Simulation summary

formula & symmetry & functional & calculated band gap E$_g$ [eV] \\
\hline
Cs(N$_2$O$_3$)(NO$_3$) & P1 & r2SCAN meta-GGA & 1.94 \\
soddyite (U$_2$SiO$_8$·2H$_2$O) & - & HSE06 hybrid DFT & 4.09 \\